Computed values

BaCa2Ag4 [Immm] was studied in r²SCAN, where its closest Ag–Ag contact distance equals 2.82 Å, its nearest-neighbour Ca–Ag distance equals 3.14 Å and its nearest-neighbour Ba–Ag distance equals 3.46 Å.

RbAuSe [Pmma] was studied in r²SCAN+rVV10, where its ⟨V_Bader⟩(Rb) equals 27.6 Å3, its ⟨V_Bader⟩(Au) equals 29.3 Å3 and its ⟨V_Bader⟩(Se) equals 36.4 Å3.

Within r²SCAN+rVV10, NbOBr2Cl [C2] is found to have an electron effective mass along a direction 3° from the reciprocal axis c* of 4.5 m_e, an effective electron mass at 3° to the a direction of 7.6 m_e and a me* along b of 8.1 m_e.

C6H5IO [P2_12_12_1] was studied in r²SCAN+rVV10 shifted to the HSE06 gap, where its refractive index along the a axis at 589 nm equals 1.80, its index of refraction along b at a wavelength of 589 nm equals 1.91 and its c-axis refractive index at 589 nm equals 1.96.

Fe3Au2 [I4/mmm] was studied in r²SCAN, where its (ρλ)_max (worst transport axis) equals 14.4 ×10⁻¹⁶ Ω m² and its charge-current spin polarization Pj equals 62 %.

Within r²SCAN, Pd4Ag3Zn2 [C2/m] is found to have a real permittivity ε′ at 633 nm of -6.5 and an imaginary permittivity ε″ at 633 nm of 14.

Lu2Ni3B6 [Cmmm] was studied in r²SCAN, where its ⟨V_Bader⟩(Lu) equals 12.2 Å3, its ⟨V_Bader⟩(Ni) equals 11.1 Å3 and its ⟨V_Bader⟩(B) equals 8.8 Å3.

Within r²SCAN, La2RhCuAu [P2_1/m] is found to have an unscreened intraband plasma energy of 2.96 eV, a minimum unscreened ħω_p over polarizations of 2.78 eV, a lowest plasmon energy ħω_pl of 10.83 eV, a total solar absorptance of an opaque surface of 43 %, a luminous transmittance T_lum for a 10 nm thin film of 25 % and a hyperbolic bandwidth of 0.00 eV.

Within r²SCAN, CuInF6 [R-3] is found to have an electric field gradient (EFG) Vzz at copper nuclei of 0.084 ×10²¹ V/m², a η of the EFG at Cu of 0.00, an abs(CQ) for Cu of 0.445 MHz, a highest pure quadrupole resonance frequency of copper of 0.223 MHz, an electric field gradient (EFG) Vzz at indium nuclei of -0.91 ×10²¹ V/m² and a η of the EFG at In of 0.00.

Within r²SCAN+U, pyrochlore Er2V2O7 is found to have an elastic shear modulus of 103 GPa, a modulus of elasticity in tension of 267 GPa, a Poisson ratio of 0.30, a calculated density of 7.43 g/cm3, a bulk modulus of 219 GPa and a universal elastic anisotropy index of 0.12.

Within r²SCAN+U, NiAl2O4 [Imma] is found to have a bulk modulus of 208 GPa.

Within r²SCAN, Na2HfSe3 [C2/m] is found to have a per-atom electron population of the occupied Hf(5d) states of 2.6, a per-atom electron population of the occupied Se(4p) states of 4.9 and a Se 4p-band center vs. VBM (occupied states) of -1.94 eV.

Zr2Pd3Au4 [C2/m] was studied in r²SCAN, where its 44 component of the elastic stiffness tensor in Voigt notation equals 62.6 GPa, its 55 component of the elastic stiffness tensor in Voigt notation equals 45.7 GPa, its 66 component of the elastic stiffness tensor in Voigt notation equals 76.6 GPa, its 15 component of the elastic stiffness tensor in Voigt notation equals 15.5 GPa, its 25 component of the elastic stiffness tensor in Voigt notation equals -3.5 GPa and its 35 component of the elastic stiffness tensor in Voigt notation equals -10.6 GPa.

Li2AgReCl8 [P2/m] was studied in r²SCAN+rVV10, where its density of states effective mass for electrons equals 1.6 m_e, its effective density of states for electrons at T = 300 K equals 5e+19 cm⁻³, its separation between the lowest conduction band and the next one of the same spin equals 1.17 eV, its hole effective mass equals 1.8 m_e, its hole DOS effective mass equals 2.0 m_e and its hole effective density of states (Nv) at 300 K equals 7e+19 cm⁻³.

Within r²SCAN, La2TiRh4Sb3 [P-4m2] is found to have an electronic density of states N(EF) with SO coupling of 0.66 per eV per atom.

Li6FeBr8 [I4/mmm] was studied in r²SCAN+U, where its net magnetization equals 0.00 μ_B/atom.

TlBaSrYCu2O7 [Pm] was studied in HSE, where its maximum absolute site-projected moment within Cu spheres equals 0.68 μB.

RbPdIrO6 [P312] was studied in r²SCAN, where its E_form equals -0.76 eV atom⁻¹.

Within r²SCAN, Na4Zr2TiO4(CO3)4 [C2/c] is found to have a mean Bader charge on sodium atoms of 0.90 e, a mean Bader charge on zirconium atoms of 2.71 e, a mean Bader charge on titanium atoms of 2.38 e, a mean Bader charge on carbon atoms of 2.36 e and a mean Bader charge on oxygen atoms of -1.30 e.

Tl3BSe3 [P2_1/m] was studied in r²SCAN shifted to the HSE06 gap with spin–orbit coupling, where its calculated onset energy in excess of the band gap Eg equals 0.49 eV, its photon energy at which the direct absorption coefficient reaches 10 μm⁻¹ equals 2.17 eV, its absorption coefficient at 589 nm from direct transitions equals 7.5 per μm and its ideal solar cell efficiency for a 0.5 μm thick absorber with direct absorption only equals 20.7 %.

Within r²SCAN, Ti2RhPdCu2Al2 [P-4m2] is found to have an electric field gradient (EFG) Vzz at palladium nuclei of -0.38 ×10²¹ V/m², a η of the EFG at Pd of 0.00, an abs(CQ) for Pd of 6.06 MHz, a highest pure quadrupole resonance frequency of palladium of 1.82 MHz, an electric field gradient (EFG) Vzz at aluminum nuclei of -0.27 ×10²¹ V/m² and a η of the EFG at Al of 0.84.

MgZrRh [Pnma] was studied in r²SCAN, where its per-atom electron population of the occupied Zr(4d) states equals 3.1, its occupied Zr 4d band center relative to the Fermi level equals -2.16 eV, its per-atom electron population of the occupied Rh(4d) states equals 8.5 and its occupied Rh 4d band center relative to the Fermi level equals -2.78 eV.

BaGeSi [P2_13] was studied in r²SCAN, where its bulk modulus equals 51 GPa.

YZr2N3 [I4/mmm] was studied in r²SCAN, where its electric field gradient (EFG) Vzz at yttrium nuclei equals 5.50 ×10²¹ V/m², its η of the EFG at Y equals 0.00, its electric field gradient (EFG) Vzz at zirconium nuclei equals -3.85 ×10²¹ V/m², its η of the EFG at Zr equals 0.00, its abs(CQ) for Zr equals 16.4 MHz and its highest pure quadrupole resonance frequency of zirconium equals 4.91 MHz.